formula & symmetry & case & theory & remark & ²⁷Al quadrupolar coupling constant [MHz] & ∫(ρ↑ − ρ↓) dV over the atom's Voronoi cell [electrons] \\
\hline
wurtzite aluminum nitride & P63mc, #186 & yttrium–calcium defect pair (Y_Al–Ca_Al), charge +1, spin 1, about Cs symmetry, nucleus: Al with 4 N at 1.85 to 1.90 Å, 1.9 Å from the atom with the most spin, mean of 2 alike & PBEsol on HSE06 geometries & - & 5.16 & -0.002 \\
corundum (alumina) & - & gallium–fluorine defect pair (Ga_Al–F_O), charge 0, spin 1/2, about C1 symmetry, nucleus: Al with 6 O at 1.82 to 1.99 Å, 3.62 Å from the atom with the most spin & r2SCAN on HSE06 geometries & this charge is never the stable one & -3.73 & 0.003 \\